α-cristobalite SiO₂(101) slab with single (Q3) silanols at a coverage of 4.9 nm⁻², surface O atom (bonded to Si, and to Ga of the adsorbate; accepting an H bond from O; 0.4 Å below the adsorbate-free surface's top heavy atom) beside the adsorbed product of the step O-H* + GaEt3 → O-GaEt2* + C2H6, coverage 0.61 per nm² | PBEsol ΔSCF on r2SCAN+rVV10 geometries (remark: its lab check passed, but had no case like this; the product may have lower forms) | EB(O 1s) (adsorbate-free surface E_vac = 0, calibrated to one experimental line) 536.43 eV | O 1s binding energy shift relative to the substrate peak -1.51 eV